Simulation summary

α-cristobalite SiO2(101) surface with a coverage of 4.9 Cl/nm², etch step (*O)3SiCl + HCl(g) + H2O(g) → (*O)2SiCl2 + *OH + H2O(g) (HCl breaking the Si-O back bond, with H2O as the proton's relay), cell area 1.63 nm²; HSE06-D3(BJ)//r²SCAN+rVV10 with a CCSD(T) cluster correction (remark: not checked against measurements); total binding energy of the two coadsorbed reactants relative to the free molecules and surface (negative if bound): -0.54 eV; reaction energy ΔEr (free reactants → free products): 1.40 eV; energy of reaction from infinitely separated reactants to surface-bound products prior to desorption: 1.03 eV